Calculated properties

GePbC in I4₁md, tetragonal / r2SCAN / calculated density 7.878 g cm⁻³ / average nearest-neighbour interatomic distance 2.103 Å / unit-cell parameter a 3.416 Å / c-axis lattice parameter 21.08 Å / avg. NN distance at the Pb site (2 neighbors) 2.379 Å
Ca₂IrZnO₆ in R3, rhombohedral / r2SCAN / calculated density 6.111 g cm⁻³ / average nearest-neighbour interatomic distance 2.023 Å / unit-cell parameter a 5.548 Å / c-axis lattice parameter 13.26 Å / avg. NN distance at the Ca site (6 neighbors) 2.449 Å